Simulation summary

Crystal & Case & Method & Remark & log10 of net reaction events per site per second at 250 °C, disregarding competing reactions & log10 of net reaction events per site per second at 400 °C, disregarding competing reactions & log10 of net reaction events per site per second at 550 °C, disregarding competing reactions \\
\hline
amorphous SiO2 with 4.1 OH per nm² & reaction O-[C6H15Si]* + MoCl5 → O-MoCl4* + [C6H15Si]Cl at a full inhibitor layer of butyl(dimethylamino)dimethylsilane (bound by SiMe2(nBu)(NMe2) + H* → SiC6H15* + C2H7N; 2.1 per nm²), 1.45 nm² cell, gas at 10 Pa & transition-state theory on rev-vdW-DF2//r2SCAN+rVV10 & not checked against measurements; an unconfirmed saddle; one patch of a glass that a learned potential made; the separated products may be too high; the slab has a lower form; with estimated vibrations & -18.3 & -14.3 & -11.8 \\